r2SCAN on HSE06 geometries run on α-alumina, Ir-for-Al substitution (Ir_Al), charge -2, spin 1, about C3 symmetry, nucleus: Al with 6 O at 1.81 to 2.08 Å, 2.76 Å from the atom with the most spin, mean of 3 alike (remark: this charge is never the stable one; the isotropic part lacks core polarization) finished: isotropic ²⁷Al HFCC = -2.70 MHz, ²⁷Al anisotropic hyperfine constant b (A∥ = a + 2b) = 0.81 MHz
DD-PBE0 on HSE06 geometries run on wurtzite aluminum nitride, Ag-for-Al substitution (Ag_Al), charge 0, spin 1, about C1 symmetry, nucleus: Al with 4 N at 1.88 to 1.90 Å, 4.6 Å from the atom with the most spin (remark: the isotropic part lacks core polarization) finished: isotropic ²⁷Al HFCC = -8.19 MHz, ²⁷Al anisotropic hyperfine constant b (A∥ = a + 2b) = 0.35 MHz